formula & symmetry & method & theoretical density [g/cc] & signed distance to the hull of all other phases (positive above) [meV atom⁻¹] & cohesive energy of the solid [eV/atom] \\
\hline
KScTe$_{2}$ & P3m1, trigonal & r2SCAN+rVV10 & 4.00 & 121 & 3.90 \\